[HSE06@PBE] zinc blende InP, (110) face, 16.8 Å thick film: theoretical smallest direct gap = 1.448 eV; vs experimental value: bulk InP (zinc blende, F-43m): band gap 1.34 eV (300 K)
[HSE06@PBE] bridgmanite (MgSiO3) in Pnma, (001) face, 7.1 Å thick film: theoretical smallest direct gap = 5.303 eV; vs experimental value: bulk MgSiO3 (enstatite, Pbca): band gap 8.8 eV (300 K, normal-incidence specular reflectance)